Calculated properties

1. W(110), with half a layer of O in threefold hollows (2×1), after adsorbing 14.2 F per nm², reaction 1/2 F2(g) → F(surface), 1.13 nm² cell: RPBE//r2SCAN+rVV10 (remark: r2SCAN+rVV10 missed its lab check; a rebuilt layer, which a real surface needn't reach) integral reaction energy at this coverage, averaged from zero coverage -3.15 eV, average ΔE of reaction over the coverage range from 10.6 per nm² to the present coverage -3.09 eV
2. extra In atom in amorphous SiOₓ with x = 1.75, charge +3, Fermi level at the gap centre, ⟨lowest-energy site⟩ averaged over the simulation cells: DFT-r2SCAN (remark: not checked against measurements; the glass is a bond-switching model) dissolution energy relative to bulk In 5.91 eV, E_sol vs. isolated In atom 3.51 eV
3. amorphous InGaZnO_x (In/Ga/Zn molar ratio 2/1/2), O atom (neighbours Ga at 1.89 Å (which has 4 O), Zn at 1.97 Å (4 O), Zn at 2.01 Å (4 O), In at 2.25 Å (6 O); 3.89 Å from the defect) at an O vacancy (charge +2; the missing O was bonded to 1 In, 1 Ga and 1 Zn; nearest metals Zn at 2.7 Å, Zn at 2.7 Å, Ga at 2.8 Å, In at 3.1 Å and Ga at 3.6 Å): HSE06 ΔSCF on r2SCAN geometries (remark: not checked against measurements; a learned potential made the glass; includes a lasting rearrangement of the glass; without the cell's charged background, about 0.2 eV higher per unit of positive charge) core-electron binding energy shift ΔCEBE of O 1s from the O mean in the defect-free film 0.71 eV
4. tungsten at the coincidence-lattice interface between the (111) face of Ir and the (001) face of TiN, one solute per 1.02 nm² of interface, lattice-matched at 16:11 surface cells with a 4.3° twist, mismatch strain of 3.6% and 0.3% taken up by TiN: RPBE (remark: not checked against measurements; an idealized interface, with no sites tried inside the TiN) E_seg at the most favorable segregation site, relative to a substitutional site in bulk Ir (negative if bound) -0.14 eV
5. cubic Zn₄SeS₃ (space group P4̄3m), substitutional arsenic impurity at the zinc site, alloy with ordered site occupancies: DFT-HSE06 (remark: a charge may not be stable; the host's gap may be too narrow) transition level ε(+3/+2) measured from the VBM 0.06 eV, transition level ε(+3/+2) measured down from the CBM 2.97 eV, transition level ε(+2/+1) measured from the VBM 0.25 eV, transition level ε(+2/+1) measured down from the CBM 2.78 eV
6. bare bixbyite In2O3(111), recoil ejection of O from the surface, O sitting 1.36 Å below the top atom, 4-fold coordinated to substrate In, one run after a 7.58 eV kick straight out along the normal, lateral cell area 1.78 nm², 0 K: r2SCAN molecular dynamics m(O) within the atomic spheres at t = 5.68 fs 0.00 μB, m(O) within the atomic spheres at t = 11.63 fs 0.00 μB, m(O) within the atomic spheres at t = 17.13 fs 0.00 μB, m(O) within the atomic spheres at t = 25.12 fs 0.60 μB, m(O) within the atomic spheres at t = 35.67 fs 1.16 μB, m(O) within the atomic spheres at t = 48.65 fs 1.28 μB
7. H loss from cyclo[CCCHCHCHCH]* to the surface, giving cyclo[CCCCHCHCH]* + H*, on Si/Ti-terminated Ti₅Si₃(0001): r2SCAN+rVV10//rev-vdW-DF2 (remark: not checked against measurements; run without spin, with rev-vdW-DF2's change with spin added; the program warned about an electronic state) reaction energy with each species adsorbed separately -0.86 eV
8. amorphous InGaZnO4, Ga atom (bonded to 5 O; 3.55 Å from the defect) at an O vacancy with one H 2.3 Å away (charge +1; as H on metal; the missing O was bonded to 1 In, 1 Ga and 2 Zn; the metals nearest to the vacant site are Ga at 2.0 Å, Zn at 2.2 Å, Zn at 2.4 Å, In at 3.0 Å and Ga at 3.1 Å): HSE06 on r2SCAN geometries (remark: such values missed their lab check; a learned potential made the glass) C_Q(⁷¹Ga) -26.8 MHz